Calculated properties

2H-NbS2 (P63/mmc), -2.4% biaxial strain in the (0001) plane; BEEF-vdW; electronic DOS in a window of about ±0.2 eV centered on the Fermi energy: 0.869 states/eV per atom; strain energy E_s: 17.65 meV atom⁻¹; mean biaxial stress (tension positive): -5.738 GPa